Computed values

Pt substituting for Ag in AgGeTaO5 (C2/c) (1 in 4) was studied in DFT-PBEsol, where its substitution energy equals 2.73 eV.
A Br dopant on a S site (BrS) (3-fold site) in stibnite Sb2S3 (1 in 24) was studied in rev-vdW-DF2 (remark: doubtful: it includes the strain energy of another functional's geometry), where its substitution energy equals -0.03 eV.
Within DFT-PBEsol, Sn substituting for In in Sc4InAlN6 (Pmm2) (1 in 4) is found to have a substitution energy of -0.01 eV.
An Al dopant on a Ge site (AlGe) in FeAg2GeSe4 (Pm) (1 in 4) was studied in DFT (LDA) (remark: doubtful: it includes the strain energy of another functional's geometry), where its substitution energy equals -1.81 eV.
Within DFT-PBEsol, Zn substituting for Au in LaYAuSi3 (Fmmm) (1 in 4) is found to have a substitution energy of 0.91 eV.
A W dopant on a Mo site (WMo) in Cr3Si-type PtMo3 (1 in 24) was studied in DFT-HSE06 (remark: doubtful: it includes the strain energy of another functional's geometry), where its substitution energy equals 0.12 eV.
A Pb dopant on a Te site (PbTe) (site 1 of 5) in Ga7Te10 (R32) (1 in 20) was studied in DFT (LDA) (remark: doubtful: it includes the strain energy of another functional's geometry), where its substitution energy equals 1.53 eV.
A B dopant on a S site (BS) in AgCo2S4 (I4_1/amd) (1 in 16) was studied in DFT-PBEsol, where its substitution energy equals 2.49 eV.
Within AM05, Ta substituting for Mo in β-MoGe2 (I4/mmm) (1 in 9) (remark: doubtful: it includes the strain energy of another functional's geometry) is found to have a substitution energy of 0.02 eV.
Within BEEF-vdW, V substituting for Al in RuAl2 (I4/mmm) (1 in 18) is found to have a substitution energy of 1.43 eV.
Na substituting for Sr (site 3 of 3) in SrSiO3 (P-1) (1 in 6) was studied in r2SCAN+rVV10, where its substitution energy equals 5.49 eV.
Within BEEF-vdW, a Cl dopant on a F site (ClF) (site 3 of 3) in InPd2F8 (C2/m) (1 in 24) (remark: doubtful: it includes the strain energy of another functional's geometry) is found to have a substitution energy of 1.61 eV.
A Ca dopant on a Ba site (CaBa) in CuIrBa (C2/m) (1 in 12) was studied in DFT-PBEsol, where its substitution energy equals -0.14 eV.
Within DFT-HSE06, a Sc dopant on a Nb site (ScNb) (site 3 of 3) in AuNb7 (P4/mmm) (1 in 28) is found to have a substitution energy of 0.18 eV.
Within DFT-HSE06, a Hf dopant on a Ca site (HfCa) in Sn4Cu3MgCa2 (C222) (1 in 6) is found to have a substitution energy of 1.70 eV.
A Lu dopant on a Sc site (LuSc) in AlMn3Sc2 (R-3m) (1 in 8) was studied in MACE-MPA-0 (machine-learned potential), where its substitution energy equals 0.32 eV.